Calculated properties

Formula, Space group, Case, Method, Formation energy per atom [eV per atom]
Ca₂Tl₃InN, R3m, -, r2SCAN meta-GGA, -0.45
Ta₅MoTe₄, Cmmm, -, DFT-LDA, -0.23
GdAgMg₁₄Se₁₆, Fmm2, -, r2SCAN meta-GGA, -1.31
Cs₂HgSe, Fm3̄m, -, r2SCAN+rVV10, -0.95
K4(HNO3)3(NO3)4, R3, no spin, r2SCAN+rVV10, -0.82
KPt₆₃, Fm3̄m, -, r2SCAN meta-GGA, 0.04
Co4PdGa2Al3, P4/mmm, -, r2SCAN meta-GGA, -0.46
ordered Ba₀.₅Sr₀.₅O, R3̄m, -, r2SCAN meta-GGA, -2.85
LaBi₃O₆, P1, -, r2SCAN meta-GGA, -1.88
ordered BiHf₁₂.₅Zr₆.₅Ge₆O₅₂, I4̄, -, r2SCAN meta-GGA, -3.21
Fe₉GaGe₂, P6₃/mmc, -, r2SCAN meta-GGA, -0.06
MgCrN2, P63/mmc, -, r2SCAN meta-GGA, -0.82